First-principles data

When TiMoN2 [P-6m2, no. 187] is calculated with DFT-r2SCAN, the formation energy is -1.08 eV per atom.
We ran r²SCAN+rVV10 on MgZn2S3 [Imm2, no. 44] and found that its formation energy is -1.18 eV per atom.
We ran r²SCAN+rVV10 on RbLiBeTe2 [Cmme, no. 67] and found that its formation energy is -0.95 eV per atom.
We ran r²SCAN+rVV10 on Zr2Se [Pnnm, no. 58] and found that its formation energy is -1.09 eV per atom.